Si9Ge3N16 (No. 1), neutral V_N defect (site 6 of 16), 28-site supercell, all Δμ = 0 relative to the elemental phases by LDA (remark: doubtful) => E_form 4.74 eV